Calculations on an interstitial Al atom in beta-NaFeO2-type MgSnN2 with r²SCAN yield a ΔV_rel(Al_i) of 26.6 Å3 and a change in total cell magnetisation on addition of one aluminum atom of 0.00 μ_B. With r²SCAN+rVV10, we obtain for an interstitial Al atom in tetragonal AgIn3P2Te2 [P-4m2] (remark: with one In atom pushed out of its site) a ΔV_rel(Al_i) of 19.2 Å3. Calculations on an interstitial Al atom in tetragonal Ga4SnSb2Te [I-42m] with r²SCAN+rVV10 (remark: with one Ga atom pushed out of its site) yield a ΔV_rel(Al_i) of 33.0 Å3. With r²SCAN+rVV10, we obtain for an interstitial Al atom in rhombohedral NaPrSe2 [R-3m] (remark: 4f moments left out) a ΔV_rel(Al_i) of 8.5 Å3 and a change in total cell magnetisation on addition of one aluminum atom of 0.00 μ_B. With r²SCAN, we obtain for an interstitial Al atom in rhombohedral Sc2(CN2)3 [R-3c] (remark: with one Sc atom pushed out of its site) a ΔV_rel(Al_i) of -27.8 Å3. Calculations on an interstitial Al atom in monoclinic Cd5ZnO6 [C2/m] with r²SCAN yield a ΔV_rel(Al_i) of 36.4 Å3 and a change in total cell magnetisation on addition of one aluminum atom of 0.00 μ_B. With r²SCAN, we obtain for an interstitial Al atom in hexagonal Ti2SiC [P63/mmc] a ΔV_rel(Al_i) of 13.3 Å3 and a change in total cell magnetisation on addition of one aluminum atom of 0.00 μ_B. With r²SCAN, we obtain for an interstitial Al atom in rhombohedral ordered Ba0.5Sr0.5O [R-3m] a ΔV_rel(Al_i) of 11.1 Å3 and a change in total cell magnetisation on addition of one aluminum atom of 0.00 μ_B. With r²SCAN, we obtain for an interstitial Al atom in rutile TiO2 a ΔV_rel(Al_i) of 12.9 Å3 and a change in total cell magnetisation on addition of one aluminum atom of 2.93 μ_B.